crystal & space group & case & method & remark & result \\
\hline
4H-SiC(0001) with one OH bonded to every surface silicon atom & - & etch step (*C)3Si(OH) + HBr(g) → (*C)3SiBr + H2O(g) (HBr replacing OH), periodic slab with a lateral area of 0.98 nm² & HSE06-D3(BJ)//r2SCAN+rVV10 & not checked against measurements; on the hexagonally stacked one of this polytype's two terraces & adsorption energy E_ads before reaction (negative = exothermic) -0.33 eV; energy of reaction for infinitely separated reactants and products 0.32 eV; reaction energy ΔE_r (free reactants to adsorbed products, desorption excluded) -0.12 eV; desorption energy of the gas-phase product 0.44 eV \\
wurtzite Al₀.₈₃Sc₀.₁₇N with 12.5% Lu on the cation sublattice & - & unstressed, disorder represented by a single Al₃₄Sc₈Lu₆N₄₈ quasirandom cell & r2SCAN+rVV10 & - & longitudinal wave velocity along the c axis at constant electric displacement 7.88 km/s \\
diamond cubic silicon & - & Pt interstitial (Ptᵢ), charge +1, spin 1/2, about C2h symmetry, nucleus: Si with 4 Si at 2.35 to 2.37 Å, 3.75 Å from the atom with the most spin, mean of 4 alike & PBEsol on HSE06 geometries & probably depends on the cell's size & local spin population from Voronoi analysis 0.010 electrons \\
reaction intermediate of ScCl₃ + SiH₂Cl₂ → ScHCl₂ + SiHCl₃ (ligand exchange, gas phase) & - & S = 0, new bonds formed and old bonds not yet broken & ωB97X-D3(BJ) & - & Si–Cl distance (bond formed in the reaction) 2.19 Å; Mayer bond order for the silicon–chlorine bond established in the course of the reaction 0.83 \\
sinoite (disilicon dinitride oxide) & - & Mo-for-Si substitution (MoSi) & DFT-r2SCAN & - & minimum Mo–O interatomic distance in charge state -3 1.73 Å; displacement of Mo from the lattice site in charge state -3 0.82 Å \\
SiCl₃I/RuSi(110) (CsCl-type, Ru/Si-terminated) & - & - & rev-vdW-DF2 & this method missed its lab check on binding energies & harmonic ΔG_ads at 200 °C, 10 Pa 0.54 eV; harmonic ΔG_ads at 300 °C, 10 Pa 0.80 eV; harmonic ΔG_ads at 400 °C, 10 Pa 1.05 eV \\
interstitial molecular N₂ in amorphous In-Ga-Zn-O with In:Ga:Zn of 1:1:4 & - & cavity-adjacent position occupied in the 0 charge state by molecular N₂, both N atoms uncoordinated by metal, ε_F at the CBM, chemical potential taken from N₂ gas & HSE06 (relaxed in HSE06) & a learned potential made the glass; not checked against measurements; without dispersion; one site in one model & E_f (q = 0) 0.67 eV \\
isolated neutral Te–Ba atom pair & - & lowest state found, referenced to the free atoms & scalar-relativistic r2SCAN & not checked against measurements & interaction energy at a separation of 0.8 Å 797.3 eV; interaction energy at a separation of 0.9 Å 513.4 eV; interaction energy at a separation of 1 Å 336.5 eV; interaction energy at a separation of 1.1 Å 227.1 eV; interaction energy at a separation of 1.2 Å 157.5 eV; interaction energy at a separation of 1.3 Å 111.0 eV \\
substitutional Cl impurity at a lattice site 1.8 Å beneath the (100) surface of Ir & - & - & r2SCAN+rVV10 on rescaled rev-vdW-DF2 geometries & the same calculation in rev-vdW-DF2 missed its lab check on pure metals; the real surface reconstructs, unlike this one; metastable, as the impurity lies over 1 eV lower away from the site & Cl-for-Ir substitutional energy with μ(Cl) = E(HCl, gas) − ½E(H₂, gas) and μ(Ir) = E(solid Ir) per atom 5.40 eV; segregation energy ΔE_seg referenced to a like site 3.8 Å beneath the surface (negative values favour this site) 0.17 eV \\
gas-phase reaction Hf(CH2SiMe3)(NMe2)3 → Hf(NMe2)3 + CH2SiMe3 & - & - & CCSD(T)//PBE0-D3(BJ) & not checked against measurements & ΔH_diss(298 K) of the bond 347.2 kJ mol⁻¹ \\
bare (111)-oriented rhodium surface & - & surface Rh atom (bonded to 9 Rh, and to 2 C and Ru of the adsorbate; 0.3 Å above the adsorbate-free surface's top heavy atom) beside intact adsorbed Ru(EtCp)2, adsorbate coverage of 1.01 per nm² & r2SCAN+rVV10 & partly dissociated, with a bond stretched by over 18% & smallest bond length d(Rh–Rh) 2.65 Å; maximum bond distance r_max(Rh–Rh) 2.94 Å; shortest Rh–C bond length to the adsorbate 2.20 Å; distance from Rh to its farthest bonded C neighbour in the adsorbate 2.24 Å; rhodium–ruthenium bond distance to the adsorbate 2.98 Å \\
the Σ3 (10-10) twin boundary in corundum Al2O3 & - & - & DFT-PBEsol & not checked against measurements & σ_GB (grain boundary energy) 0.276 J/m² \\
quartz (silica) & P3₂21, No. 154 & F–vacancy defect pair (FO–VO), charge 0, spin 1/2, about C1 symmetry, nucleus: O with 2 Si at 1.62 to 1.65 Å, 1.65 Å from the atom with the most spin, the higher in isotropic coupling's size of 2 such & DFT-HSE06 & - & p-orbital spin population in the atom's PAW sphere 0.039 electrons \\
polar Pca2₁ Hf₀.₅Zr₀.₅O₂ containing Bi on 12.5% of cation sites together with compensating O-site vacancies on 3.12% of O sites & - & σ = 0, Hf₁₄Zr₁₄Bi₄O₆₂ SQS (one configuration), monodomain, direction 1 = longest axis, direction 3 = +P defined from the fluorite structure & DFT-HSE06 & not checked against measurements & elastic tensor component C11 248 GPa; elastic tensor component C22 332 GPa; elastic tensor component C33 330 GPa; elastic tensor component C23 113 GPa; elastic tensor component C13 71 GPa; elastic tensor component C12 107 GPa \\
InGaZnO₄ (IGZO) & P2/m, No. 10 & N–N defect pair (NO–NO), Ga and Zn ordered in rows, charge +1, Ci but nearly C2h symmetry, local vibrational mode: the highest of 3 found about its light atoms, mainly a stretch of N-N & DFT-r2SCAN & its lab check passed, but had no case like this; the defect has a further local mode, which wasn't calculated & Δω_harm (¹⁴N → ¹⁵N at both defect N sites) -33.6 1/cm \\
CH₄ on clean Ti(0001) & - & coverage 0.84 × 10¹⁴ cm⁻², molecular state & vdW-DF2 & the same calculation in r2SCAN+rVV10 missed its lab check; the program warned about an electronic state & adsorption energy (negative if bound) -0.10 eV \\